PET-OMAD-S (machine-learned potential) predicts that Pt2SrBaAs2 [P-3m1, No. 164] (1/1 superlattice) has a formation energy of -0.96 eV/atom.

PBE gives Zn2STe [P-4m2] a formation energy of -0.57 eV/atom.

r2SCAN predicts that Hf2SrBaO6 [Fm-3m, No. 225] has a formation energy of -3.73 eV/atom.

PBE+D3(BJ) gives NbMoS4 [Cm] a formation energy of -1.08 eV/atom.